{"compound": "ordered AlAs0.5P0.5", "space_group": "P-4m2", "method": "GFN1-xTB (tight binding)", "ΔE_mix vs. F-43m AlAs and F-43m AlP [meV per atom]": -28.20}
{"compound": "ordered AlAs0.25P0.75", "space_group": "P-43m", "method": "DFT-PBE", "remark": "doubtful: it includes the strain energy of another functional's geometry", "ΔE_mix vs. F-43m AlAs and F-43m AlP [meV per atom]": 5.953}